{"compound": "SiO2(101) (α-cristobalite, single SiOH: 4.9 nm⁻²)", "system": "C atom (in C4H11OSi; bonded to 3 H and C) of the adsorbed product of the step O-H* + SiMe3(OEt) → O-SiMe2(OEt)* + CH4, coverage 0.61 per nm²", "method": "PBEsol ΔSCF on r2SCAN+rVV10 geometries", "remark": "not checked against measurements; the product may have lower forms", "core-level C 1s binding-energy shift (relative to C bonded to 3 H and C in gaseous SiMe3(OEt)) [eV]": 0.17}